Calculated properties

With GAM, we obtain for InGaNSb [Pmn2₁, orthorhombic] (remark: doubtful: it includes the strain energy of another functional's geometry) a formation enthalpy of 0.3 eV/atom.

With SevenNet-0+D3(BJ) (machine-learned potential), we obtain for Nb₂SbO₇F [Cmmm, orthorhombic] a formation enthalpy of -2.2 eV/atom.